Computed values

HSE06+D3(BJ) run on Hf2ZrS2Se4 [C2/m], -2% biaxial strain in the (001) plane finished: volume = 22 Å³ per atom
r2SCAN run on TiCuB [Cmcm], -0.75% biaxial strain in the (001) plane finished: volume = 11 Å³ per atom
PBEsol run on NiIr5 [P-6m2] finished: volume = 14 Å³ per atom
PBEsol run on MnIn [Pm-3m] (remark: not the ground state) finished: volume = 17 Å³ per atom